Computed values

We ran HSEsol on the (010) face of monoclinic PbCd2ZnSe4 (lead cadmium zinc selenide) (Cm, monoclinic) (t_film = 10.6 Å) and found that its ionization potential (IP) is 5.53 eV.
When the neutral hafnium vacancy (site 1 of 3) in trigonal Hf3 S4 Te2 (P3m1, trigonal) (vs. pure elements, 36 atoms/cell) is calculated with rVV10 (remark: doubtful: the cell, or its vacuum, may be too small for this result), the E_form is 4.17 eV.
When the neutral boron vacancy (site 1 of 3) in orthorhombic Mo2Ir3B5 (molybdenum iridium boride) (Imm2, orthorhombic) (50-atom supercell) is calculated with DFT (PBEsol), the density of states within about 0.4 eV of the Fermi energy is 0.373 states/eV per atom.
We ran r2SCAN meta-GGA on YAgW2O8 (C2/m) and found that its unit cell dimension a is 9.884 Å, its cell length b is 10.73 Å and its unit-cell parameter c is 7.217 Å.
We ran r2SCAN meta-GGA on the (101) face of tetragonal intermetallic WIr5Al4 (P4/mmm, tetragonal) (t_film = 11.4 Å) and found that its nearest-neighbor distance averaged over all atoms is 2.523 Å, its separation of the film's two opposite outermost atomic planes is 11.11 Å and its closest atom–atom distance is 2.438 Å.
We ran HSE06 hybrid DFT on hexagonal intermetallic YCo3Cu2 (P6/mmm, hexagonal) and found that its density of states within about 0.4 eV of the Fermi energy is 0.295 states/eV per atom, its spin polarization ratio near the Fermi energy is 3.21 % and its largest on-site spin moment is 1.834 μ_B.
When rubidium substituting for barium in orthorhombic BaTi2HfO6 (barium titanium hafnium oxide) (Pmn21, orthorhombic) (1/4 substitution) is calculated with r2SCAN+D3(BJ)-ATM (remark: doubtful: it includes the strain energy of another functional's geometry), the substitution energy E_sub is 1.83 eV.
When monoclinic Co4 Cu1 Fe1 Pd1 Pt5 (Pm, monoclinic) is calculated with HSE06 hybrid DFT (remark: doubtful: the cell isn't fully relaxed), the calculated band gap is 0.00 eV.
When tellurium substituting for bromine in monoclinic Br1 H1 Pb1 Se1 (C2/m, monoclinic) (1/6 substitution) is calculated with SevenNet-l3i5 (machine-learned potential) (remark: doubtful: it includes the strain energy of another functional's geometry), the substitution energy E_sub is 1.24 eV.
We ran r2SCAN meta-GGA on a neutral B interstitial in Sc4Sb3Te (Cmmm) (32-atom cell) and found that its density of states within about 0.4 eV of the Fermi energy is 0.376 states/eV per atom.
We ran r2SCAN meta-GGA on the (100) face of monoclinic intermetallic Pt5Cu (C2/m, monoclinic) (t_film = 11.6 Å) and found that its surface energy is 1.93 J/m².
We ran HSE06 hybrid DFT on the (10-10) face of trigonal intermetallic Ba2Pt4InSn (P-3m1, trigonal) (t_film = 8.0 Å) (remark: doubtful) and found that its density of states within about 0.2 eV of the Fermi energy is 0.305 states/eV per atom.
We ran r2SCAN meta-GGA on the (11-20) surface of RuNi2Cu (P-6m2) (6.4 Å film) and found that its vacuum work function is 4.58 eV.
We ran r2SCAN meta-GGA on the (110) face of cubic intermetallic ZrRuIrAl (F-43m, cubic) (t_film = 4.4 Å) (remark: doubtful) and found that its vacuum work function is 4.21 eV.
We ran HSE06 hybrid DFT on orthorhombic Sb1 Sc1 Te3 (Pnma, orthorhombic) and found that its calculated smallest valence-to-conduction band gap at the same k-point is 1.188 eV.
When orthorhombic WTi2IrO8 (tungsten titanium iridium oxide) (Cmm2, orthorhombic) is calculated with optPBE-vdW, the formation energy is -2.44 eV/atom.
When scandium substituting for calcium in orthorhombic CaPbSn2O6 (calcium lead tin oxide) (Amm2, orthorhombic) (doped with 16.7% scandium) is calculated with AM05, the calculated largest spacing between adjacent energy levels near the Fermi level is 1.677 eV and the calculated E_gap (HOMO-LUMO) is 0.000 eV.
We ran rVV10 on PuSe (Fm-3m) and found that its elastic stiffness constant C44 is 17.49 GPa, its largest on-site spin moment is 5.184 μ_B, its ν (Hill average) is 0.271, its polycrystalline longitudinal sound velocity is 3.256 km s⁻¹, its transverse elastic wave velocity in the polycrystal is 1.824 km s⁻¹ and its Debye temperature (elastic) is 203.1 K.
We ran HSE12 on the (001) face of monoclinic Cu2 Hf1 S2 Se1 (C2/m, monoclinic) (t_film = 13.3 Å) and found that its electron affinity χ is 3.35 eV.
When the (100) surface of CoCrAs2 (Pmn21) (3.5 Å film) is calculated with rMS-RPBEl, the vacuum work function is 4.94 eV.
When an isolated sheet of monoclinic Nb1 S2 Te2 W1 (Cm, monoclinic) (2 monolayers) is calculated with HSEsol (remark: doubtful), the vacuum work function is 5.22 eV.
We ran rSCAN on cubic intermetallic HfWCr4 (F-43m, cubic) and found that its density of states within about 0.4 eV of the Fermi energy is 0.990 states/eV per atom.
We ran HSE06 hybrid DFT on the neutral indium vacancy in monoclinic BaAgInP2 (barium silver indium phosphide) (C2/m, monoclinic) (30-atom supercell) and found that its calculated largest spacing between adjacent energy levels near the Fermi level is 0.612 eV, its calculated E_gap (HOMO-LUMO) is 0.000 eV, its total spin magnetic moment of the cell is 1 μ_B and its largest on-site spin moment is 0.203 μ_B.
When the neutral oxygen vacancy in cubic Cu6NbO8 (copper niobium oxide) (Fm-3m, cubic) (30-atom supercell) is calculated with r2SCAN+D3(BJ), the density of states within about 0.4 eV of the Fermi energy is 0.402 states/eV per atom.